Computed values

crystal, space group, case, functional, remark, substitutional energy [eV]
HfZr₅N₆, P-1, "Sc atom occupying a Zr lattice site (site 2 of 3), 1 in 10", PET-MAD-S 1.6 (machine-learned potential), -, -0.8
Pd₃Ni₄Ge₄Si, Fmm2, "In atom occupying a Pd lattice site (site 1 of 2), 1 in 6", PBEsol, -, 1.3
RuCuAl₄, R-3m, "Sn atom occupying an Al lattice site (10-fold site), 1 in 16", PBEsol, -, 0.4
In₃P₂As, P-3m1, "Si atom occupying a P lattice site, 1 in 8", PBEsol, -, 1.0
Li₅Al₄, P-3m1, "Zn atom occupying an Al lattice site (next to 4 Al and 10 Li), 1 in 16", PBE, doubtful: it includes the strain energy of another functional's geometry, -0.1
Ge7Si, R3m, "P substituting for Ge (site 3 of 7), 1 in 28", r2SCAN, doubtful, 0.5
indium monotelluride, -, "Zn atom occupying an In lattice site in a sheet, 1 in 18", PBEsol, -, 0.7
MoNiP, P-62m, "As substituting for P (3-fold site), 1 in 9", PBE, -, 1.2